First-principles data

ZrTiPd [P4/nmm] (+1.6% biaxial strain parallel to (001), zero out-of-plane strain) was studied in EAM (force field) (remark: doubtful: it relaxed to a cell whose proportions differ from the given one's by over 8%; without LO-TO splitting), where its highest optical phonon frequency at Γ equals 221 1/cm.